DFT results

Within AFQMC on cohesion (against r²SCAN), rocksalt OSr is found to have a cohesive energy correction ΔE_coh from AFQMC of -0.08 eV per atom.
Within AFQMC on cohesion (against r²SCAN), B6O (space group R-3m) is found to have a cohesive energy correction ΔE_coh from AFQMC of -0.19 eV per atom.
Within AFQMC on cohesion (against r²SCAN), BeCdP4Si2 (space group I-4) is found to have a cohesive energy correction ΔE_coh from AFQMC of 0.08 eV per atom.
GeO4Sr2 (space group P-3m1) was studied in AFQMC on cohesion (against r²SCAN), where its cohesive energy correction ΔE_coh from AFQMC equals -0.03 eV per atom.
In3AlP4 (space group I-42m) was studied in AFQMC on cohesion (against r²SCAN), where its cohesive energy correction ΔE_coh from AFQMC equals 0.11 eV per atom.
zincblende AsIn was studied in AFQMC on cohesion (against r²SCAN+rVV10), where its cohesive energy correction ΔE_coh from AFQMC equals -0.10 eV per atom.
HgMoO4 (space group C2/c) was studied in AFQMC on cohesion (against r²SCAN), where its cohesive energy correction ΔE_coh from AFQMC equals 0.02 eV per atom.
Within AFQMC on cohesion (against r²SCAN), TiSi2-type Al2Ru is found to have a cohesive energy correction ΔE_coh from AFQMC of 0.19 eV per atom.
Within AFQMC on cohesion (against r²SCAN+rVV10), CuLi2Sb (space group F-43m) is found to have a cohesive energy correction ΔE_coh from AFQMC of -0.04 eV per atom.
Ga2P4SiZn (space group I-42m) was studied in AFQMC on cohesion (against r²SCAN), where its cohesive energy correction ΔE_coh from AFQMC equals 0.09 eV per atom.
Within AFQMC on cohesion (against r²SCAN), BeSiP2 (space group I-42d) is found to have a cohesive energy correction ΔE_coh from AFQMC of 0.04 eV per atom.
zincite (OZn) was studied in AFQMC on cohesion (against r²SCAN+rVV10), where its cohesive energy correction ΔE_coh from AFQMC equals -0.13 eV per atom.
Within AFQMC on cohesion (against r²SCAN), K2NiF4-type Ba2O4Sn is found to have a cohesive energy correction ΔE_coh from AFQMC of -0.05 eV per atom.
LiBeP (space group P4/nmm) was studied in AFQMC on cohesion (against r²SCAN), where its cohesive energy correction ΔE_coh from AFQMC equals -0.02 eV per atom.
Within AFQMC on cohesion (against r²SCAN), B2Ca2MgO6 (space group C2/m) is found to have a cohesive energy correction ΔE_coh from AFQMC of -0.09 eV per atom.
Within AFQMC on cohesion (against r²SCAN+rVV10), InSe2Y (space group R-3m) is found to have a cohesive energy correction ΔE_coh from AFQMC of -0.01 eV per atom.
Within AFQMC on cohesion (against r²SCAN+rVV10), AgAlTe4Zn2 (space group I-42m) is found to have a cohesive energy correction ΔE_coh from AFQMC of -0.15 eV per atom.
Within AFQMC on cohesion (against r²SCAN+rVV10), KO3Sb (space group R-3) is found to have a cohesive energy correction ΔE_coh from AFQMC of -0.15 eV per atom.
Within AFQMC on cohesion (against r²SCAN), CaN2Zr (space group I41/amd) is found to have a cohesive energy correction ΔE_coh from AFQMC of 0.01 eV per atom.
Cs3AsS4 (space group I-43m) was studied in AFQMC on cohesion (against r²SCAN+rVV10), where its cohesive energy correction ΔE_coh from AFQMC equals -0.04 eV per atom.
Within AFQMC on cohesion (against r²SCAN), N3SrW (space group P1) is found to have a cohesive energy correction ΔE_coh from AFQMC of 0.06 eV per atom.
MgGeP2 (space group I-42d) was studied in AFQMC on cohesion (against r²SCAN), where its cohesive energy correction ΔE_coh from AFQMC equals 0.07 eV per atom.
Li2MgGeO4 (space group Pmn21) was studied in AFQMC on cohesion (against r²SCAN), where its cohesive energy correction ΔE_coh from AFQMC equals 0.03 eV per atom.
Within AFQMC on cohesion (against r²SCAN+rVV10), BaO6SiTe (space group P312) is found to have a cohesive energy correction ΔE_coh from AFQMC of -0.16 eV per atom.